wurtzite cuprous chloride (-1.6% [1-100] uniaxial strain) was studied in RPBE, where its hole mass (harmonic mean over directions) equals 1.058 m_e, its energy relative to the unstrained cell equals 0.581 meV/atom and its uniaxial stress, positive in tension equals -0.461 GPa. In experiments on unstrained CuCl (F-43m), the hole mass is 1.8 m_e (single crystal).

Within LDA (VWN), Mo2Se3Te [P3m1] is found to have a hole mass (harmonic mean over directions) of 1.183 m_e.

Within PBEsol, Cd3Zn3SSe5 [P3m1] is found to have a hole mass (harmonic mean over directions) of 0.239 m_e.

Zn2SSe [P-4m2] was studied in PBE+D3(BJ), where its hole mass (harmonic mean over directions) equals 0.310 m_e.